{"compound": "monoclinic ordered Sr₂OI₀.₅Br₁.₅", "space_group": "Cm", "method": "LDA", "remark": "doubtful", "direction-averaged hole mass mh (harmonic mean) [m_e]": 1.236}
{"compound": "rhombohedral ordered K₀.₅Li₀.₅SnBr₃", "space_group": "R3", "method": "r²SCAN", "direction-averaged hole mass mh (harmonic mean) [m_e]": 0.705}
{"compound": "monoclinic ordered BaScAgSe₀.₅S₂.₅", "space_group": "Cm", "method": "TM", "direction-averaged hole mass mh (harmonic mean) [m_e]": 0.534}
{"compound": "orthorhombic B₅P₄Sb", "space_group": "Imm2", "method": "LMBJ", "direction-averaged hole mass mh (harmonic mean) [m_e]": 0.364}
{"compound": "monoclinic ordered Hg₀.₂₅Mg₀.₇₅Te₀.₇₅Se₀.₂₅", "space_group": "Pm", "method": "TM", "direction-averaged hole mass mh (harmonic mean) [m_e]": 0.288, "ΔE_mix vs. Amm2 HgMg₃Te₄ and Amm2 HgMg₃Se₄ [meV/atom]": 13.81}
{"compound": "CaZn4S4Se", "space_group": "R3m", "method": "PBEsol", "direction-averaged hole mass mh (harmonic mean) [m_e]": 0.414}
{"compound": "cubic intermetallic LiYPtSn", "space_group": "F4̄3m", "method": "r²SCAN", "direction-averaged hole mass mh (harmonic mean) [m_e]": 0.234}
{"compound": "Ca6Al3GaAs8", "space_group": "P1", "method": "PBEsol", "direction-averaged hole mass mh (harmonic mean) [m_e]": 0.231, "G_Hill [GPa]": 31.36, "VRH-averaged elastic modulus E [GPa]": 78.50, "frequency of the highest optical mode at Γ in the computed cell [cm⁻¹]": 362.6, "ΔE_mix vs. C2/c Ca₃Al₂As₄ and C2/c Ca₃Ga₂As₄ [meV/atom]": 0.093, "νH": 0.252}
{"compound": "rhombohedral calcium indium tin oxide (CaIn₂SnO₆)", "space_group": "R3", "method": "r2SCAN+D3(BJ)", "direction-averaged hole mass mh (harmonic mean) [m_e]": 3.080}
{"compound": "monoclinic In₃Ca₃S₃ICl₂", "space_group": "Cm", "method": "optB88-vdW", "direction-averaged hole mass mh (harmonic mean) [m_e]": 0.691}
{"compound": "tetragonal ordered In₀.₄Ga₀.₂Al₀.₄P", "space_group": "I4̄m2", "method": "r²SCAN", "direction-averaged hole mass mh (harmonic mean) [m_e]": 0.278}
{"compound": "cubic zinc tantalum nitride (ZnTa₂N₄)", "space_group": "Fd3̄m", "method": "r²SCAN", "direction-averaged hole mass mh (harmonic mean) [m_e]": 0.327}
{"compound": "tetragonal barium indium selenide (BaIn₂Se₄)", "space_group": "I422", "method": "PBEsol", "direction-averaged hole mass mh (harmonic mean) [m_e]": 0.895, "G_Hill [GPa]": 16.22, "VRH-averaged elastic modulus E [GPa]": 40.83, "elastic constant C11 [GPa]": 45.26, "elastic constant C12 [GPa]": 15.57, "elastic constant C13 [GPa]": 15.84}
{"compound": "rhombohedral strontium calcium tin sulfide (Sr₃Ca₃SnS₈)", "space_group": "R3̄m", "method": "r²SCAN", "direction-averaged hole mass mh (harmonic mean) [m_e]": 0.638}
{"compound": "Mg6HgO7", "space_group": "R-3m", "method": "r²SCAN", "remark": "doubtful: two programs disagree under PBEsol", "direction-averaged hole mass mh (harmonic mean) [m_e]": 1.248}
{"compound": "Rb2KInI4", "space_group": "P2/m", "method": "PBEsol", "remark": "doubtful", "direction-averaged hole mass mh (harmonic mean) [m_e]": 3.650}